We ran r²SCAN on SrAl2S4 in Cccm and found that its valence band edge slope dE_v/dT at 300 K with fixed lattice parameters is 0.44 meV/K, its zero-point renormalization of the valence band maximum at fixed lattice parameters is 127 meV and its electron–phonon renormalisation of the valence band maximum at 300 K with fixed lattice parameters is 214 meV.

When orthorhombic Au2Se4SiSr in I222, No. 23 is calculated with r²SCAN+rVV10 (remark: without LO-TO splitting), the highest optical phonon frequency at Γ is 413 1/cm.

When monoclinic Au2F8Mg in P21/c, No. 14 (at T = 300 K) is calculated with r²SCAN, the lattice thermal conductivity along the a axis within a single 100 nm grain is 1.9 W/(m·K), the phonon thermal conductivity in the b direction inside one 100 nm grain is 0.74 W/(m·K) and the phonon thermal conductivity in the c direction inside one 100 nm grain is 1.4 W/(m·K).

When orthorhombic iron(III) tantalate in Pbcn, No. 60 is calculated with r²SCAN+U (remark: without LO-TO splitting), the highest optical phonon frequency at Γ is 873 1/cm.

When tetragonal O9P2VZn2 in I4cm, No. 108 is calculated with r²SCAN+U, the root-mean-square displacement of zinc along the c axis at 298 K is 0.106 Å, the rms vibrational amplitude of zinc in a direction perpendicular to c at 298 K is 0.100 Å, the root-mean-square displacement of vanadium along the c axis at 298 K is 0.136 Å, the rms vibrational amplitude of vanadium in a direction perpendicular to c at 298 K is 0.072 Å, the root-mean-square displacement of phosphorus along the c axis at 298 K is 0.099 Å and the rms vibrational amplitude of phosphorus in a direction perpendicular to c at 298 K is 0.079 Å.

We ran r²SCAN+rVV10 on orthorhombic BaCaP2Zn in Cmc21, No. 36 and found that its r.m.s. amplitude of vibration of barium parallel to the a axis at 298 K is 0.099 Å, its r.m.s. amplitude of vibration of barium parallel to the b axis at 298 K is 0.114 Å, its root-mean-square displacement of barium along the c axis at 298 K is 0.100 Å, its r.m.s. amplitude of vibration of calcium parallel to the a axis at 298 K is 0.097 Å, its r.m.s. amplitude of vibration of calcium parallel to the b axis at 298 K is 0.105 Å and its root-mean-square displacement of calcium along the c axis at 298 K is 0.119 Å.

When rhombohedral Ca2O16Ti7 in R-3, No. 148 is calculated with r²SCAN, the highest infrared-active longitudinal optical mode frequency is 779 1/cm.

We ran r²SCAN on ZnMnCr4S8 in F-43m (at 600 K) and found that its 50% thermal conductivity accumulation frequency is 63 1/cm and its 90% thermal conductivity accumulation frequency is 152 1/cm.

We ran r²SCAN+U and HSE06 on orthorhombic BaCoO7YZn3 in Cmc21, No. 36 (remark: has imaginary modes) and found that its ε_inf is 3.88, its optical index n is 1.97, its optical anisotropy Δn is 0.024, its reflectivity below the band gap is 0.107, its αe is 20.9 Å³ per formula unit and its highest infrared-active longitudinal optical mode frequency is 678 1/cm.

We ran r²SCAN+rVV10 on monoclinic Ba4I2SeTe in P2/m, No. 10 and found that its high-frequency edge of the phonon DOS is 134 1/cm, its first moment of the normalized phonon density of states is 85 1/cm, its equivalent Debye temperature for the first phonon frequency moment is 163 K, its largest phonon band gap is 0 1/cm, its zero-point energy (ZPE) is 15.8 meV atom⁻¹ and its specific heat at constant volume at 298 K is 0.195 J/(g K).

When rhombohedral O12Sc6Ta in R-3, No. 148 is calculated with r²SCAN, the mean vibrational wavenumber of the Sc sublattice is 240 1/cm, the mean vibrational wavenumber of the Ta sublattice is 124 1/cm and the mean vibrational wavenumber of the O sublattice is 413 1/cm.

We ran r²SCAN on monoclinic PSiZn in C2/m, No. 12 (at T = 300 K) and found that its lattice thermal conductivity along the a axis within a single 100 nm grain is 12 W/(m·K), its phonon thermal conductivity in the b direction inside one 100 nm grain is 14 W/(m·K) and its phonon thermal conductivity in the c direction inside one 100 nm grain is 2.8 W/(m·K).

When free carriers (electrons) in orthorhombic CuInSSe2Zr in Cmcm, No. 63 is calculated with r²SCAN+SOC (remark: The undoped crystal's own electrons and holes change the coefficient by 10 μV/K or more up to 10¹⁹ per cm³ at 600 K and up to 10¹⁹ at 900 K, and the second set's often at heavier doping and lower temperature too. Those values hang on the gap, and on giving electrons and holes the same relaxation time. r2SCAN usually makes a gap too narrow. HSE06 gives these bands a gap of 0.79 eV), the thermoelectric power (TEP) at 600 K with doping of 1e+18 per cubic centimetre is -241 μV/K, the thermoelectric power (TEP) at 600 K with doping of 1e+19 per cubic centimetre is -439 μV/K, the thermoelectric power (TEP) at 600 K with doping of 1e+20 per cubic centimetre is -260 μV/K and the thermoelectric power (TEP) at 600 K with doping of 1e+21 per cubic centimetre is -78 μV/K.

When orthorhombic BaCaGe in Pnma, No. 62 (at T = 600 K) is calculated with r²SCAN, the third-order force as a percentage of the second-order force for classical thermal displacements is 27, the percentage share of four-phonon interactions in the scattering of heat-conducting phonons is 13 and the coherence contribution to lattice thermal conductivity in percent is 18.

When monoclinic CdCu2GeS2Te2 in C2, No. 5 is calculated with r²SCAN+SOC (remark: The undoped crystal's own electrons and holes change the coefficient by 10 μV/K or more up to 10¹⁸ per cm³ at 600 K and up to 10¹⁹ at 900 K, and the second set's often at heavier doping and lower temperature too. Those values, of which some even have their sign reversed, hang on the gap, and on giving electrons and holes the same relaxation time. r2SCAN usually makes a gap too narrow. HSE06 gives these bands a gap of 0.97 eV), the intrinsic charge-carrier density (ni, 300 K) is 2.7e+15 cm⁻³, the intrinsic charge-carrier density (ni, 600 K) is 3.8e+17 cm⁻³ and the intrinsic charge-carrier density (ni, 900 K) is 3.6e+18 cm⁻³.

When trigonal CdSSeZn in P3m1, No. 156 is calculated with r²SCAN, the spontaneous polarization is 57.1 μC/cm2, the ferroelectric switching barrier (upper bound) is 168 meV atom⁻¹, the polar double-well depth (upper bound) is 168 meV atom⁻¹, the ideal polarisation reversal field (upper limit) is 33.7 MV/cm and the total-energy difference E(nonpolar reference) − E(polar) is 168 meV atom⁻¹.

We ran r²SCAN+rVV10 on orthorhombic Ga2SrTe4 in Cccm, No. 66 (at T = 600 K) and found that its lattice thermal conductivity along the a axis within a single 100 nm grain is 1.1 W/(m·K), its phonon thermal conductivity in the b direction inside one 100 nm grain is 0.62 W/(m·K) and its phonon thermal conductivity in the c direction inside one 100 nm grain is 0.60 W/(m·K).

We ran r²SCAN+rVV10 and r²SCAN on MgCdSeS in R3m and found that its strongest infrared line wavenumber is 313 1/cm, its absolute infrared intensity of the most intense band is 514 km/mol, its infrared intensity sum is 1111 km/mol and its highest infrared-active longitudinal optical mode frequency is 356 1/cm.

When Sb3AsTe6 in P21/m is calculated with r²SCAN+SOC (remark: The undoped crystal's own electrons and holes change the coefficient by 10 μV/K or more up to 10¹⁹ per cm³ at 300 K, up to 10²⁰ at 600 K and up to 10²⁰ at 900 K, and the second set's often at heavier doping and lower temperature too. Those values, of which some even have their sign reversed, hang on the gap, and on giving electrons and holes the same relaxation time. r2SCAN usually makes a gap too narrow. HSE06 gives these bands a gap of 0.28 eV), the Seebeck coeff. (intrinsic, 3rd most conductive direction, 300 K) is 35 μV/K, the Seebeck coeff. (intrinsic, 3rd most conductive direction, 600 K) is 29 μV/K and the Seebeck coeff. (intrinsic, 3rd most conductive direction, 900 K) is -58 μV/K.

When Sc2Te3 in Fddd is calculated with r²SCAN+SOC (remark: The undoped crystal's own electrons and holes change the coefficient by 10 μV/K or more up to 10¹⁹ per cm³ at 300 K, up to 10²⁰ at 600 K and up to 10²⁰ at 900 K, and the second set's often at heavier doping and lower temperature too. Those values, of which some even have their sign reversed, hang on the overlap, and on giving electrons and holes the same relaxation time. r2SCAN can close a real gap. HSE06 gives these bands a gap of 0.26 eV), the intrinsic a-axis thermopower at 300 K is -25 μV/K, the intrinsic a-axis thermopower at 600 K is -26 μV/K, the intrinsic a-axis thermopower at 900 K is -24 μV/K, the undoped b-axis Seebeck coefficient at 300 K is -13 μV/K, the undoped b-axis Seebeck coefficient at 600 K is -13 μV/K and the undoped b-axis Seebeck coefficient at 900 K is -11 μV/K.

We ran r²SCAN+U on the inner-shell 4f7/2 electrons of Tl atoms in triclinic CaCl8Co2Tl in P-1, No. 2 and found that its binding energy with respect to the top of the valence band is 116.99 eV.

When holes in monoclinic CaHfO5Si in C2/c, No. 15 is calculated with r²SCAN+SOC, the thermoelectric power (TEP) at 600 K with doping of 1e+18 per cubic centimetre is 768 μV/K, the thermoelectric power (TEP) at 600 K with doping of 1e+19 per cubic centimetre is 570 μV/K, the thermoelectric power (TEP) at 600 K with doping of 1e+20 per cubic centimetre is 371 μV/K and the thermoelectric power (TEP) at 600 K with doping of 1e+21 per cubic centimetre is 170 μV/K.

When monoclinic Cr2MnNa2Se6 in C2/m, No. 12 (at T = 600 K) is calculated with r²SCAN, the third-order force as a percentage of the second-order force for classical thermal displacements is 27, the percentage share of four-phonon interactions in the scattering of heat-conducting phonons is 18 and the coherence contribution to lattice thermal conductivity in percent is 18.

When tetragonal AlGaMgO4 in P4122, No. 91 is calculated with r²SCAN, the highest thickness-shear piezoelectric coupling K² is 0.0 %, the maximum effective transverse piezoelectric coefficient e31,f is 0.01 C m⁻² and the max. energy harvesting FoM is 0 GPa.